Simulation summary

Formula; System; Functional; Remark; Result
clean CoSi2(111) surface with Si–Co–Si trilayer termination; Cl atom (bonded to Si of the surface) of reacted MoOCl4 (split into Cl2MoO (on Co and Si), Cl (on Si) and Cl (on Co and Si)), coverage 0.91 × 10¹⁴ cm⁻²; PBEsol ΔSCF on r2SCAN+rVV10 geometries; "its lab check passed, but had no case like this; other products may be lower"; binding energy of the Cl 2p3/2 photoemission line (zero at the Fermi level, calibrated using one measured line) 198.42 eV
polar orthorhombic Hf0.5Zr0.5O2 (space group 29) with cation-site Sr at 3.12% and compensating O vacancies on 1.56% of the O sublattice; -1% biaxial strain relative to the polar phase's (001) plane, lowest-energy orientation for this phase, one Zr16Hf15SrO63 SQS cell; r2SCAN+rVV10; -; "effective coordination number (ECN) of O 3.4; d_mean(O), bond length 2.129 Å"
orthorhombic Hf0.5Zr0.5O2(100) on amorphous SiO2; "Zr atom (bonded to 6 O at 1.99 to 2.61 Å and 1 Cl at 3.13 Å; bonded to the added Cl; 1.5 Å into the orthorhombic Hf0.5Zr0.5O2 from the interface) at an O vacancy with added Cl (charge +3; 0.5 Å into the amorphous SiO2 from the interface) in a stack"; DFT-HSE06; "one small model of the interface; the alloy is an ordered stand-in"; ground-state intrinsic atomic orbital charge q_IAO of Zr 1.60 e
(0001)-oriented wurtzite Al0.75Y0.25N between short-circuited tantalum-terminated TaC(111) electrodes; single-domain film of 8 cation layers, zigzag-chain ordering of the minority cation, abrupt interfaces, rocksalt TaC coherently strained to the film; PBEsol with a finer k-mesh on r2SCAN+rVV10 geometries; "the same calculation in HSE06 missed its lab check; the electrode is strained by up to 6.2%"; "φ_Bn at the interface where P points from the electrode into the film 0.63 eV; electron barrier height for polarization directed toward the interface 0.88 eV; hole Schottky barrier height with polarization pointing away from the interface 2.10 eV; hole Schottky barrier height with polarization pointing toward the interface 1.85 eV"